{"formula": "Ti4MoC4N", "sg": "R-3m", "xc": "r²SCAN", "ρλ along the worst axis [×10⁻¹⁶ Ω m²]": 16.1}